compound, system, theory, remark, activation barrier (from the adsorbed state) [eV], transition-state energy (relative to the separated reactants) [eV]
α-cristobalite SiO₂(101) (Si-H coverage 4.9 nm⁻²), "reaction Si-H* + HfCp(NMe2)3 → Si-NMe2* + HfH(C5H5)(NMe2)2 (HfCp(NMe2)3 = (cyclopentadienyl)tris(dimethylamido)hafnium), supercell area of 1.63 nm²", r2SCAN+rVV10, this method missed its lab check on barriers, 0.71, 0.07